{"formula": "AgCd2GaS4", "sg": "I-42m", "xc": "r²SCAN", "rms vibrational amplitude of silver along a single axis at T = 0 K [Å]": 0.055, "rms vibrational amplitude of cadmium along a single axis at T = 0 K [Å]": 0.047, "rms vibrational amplitude of gallium along a single axis at T = 0 K [Å]": 0.044, "rms vibrational amplitude of sulfur along a single axis at T = 0 K [Å]": 0.053}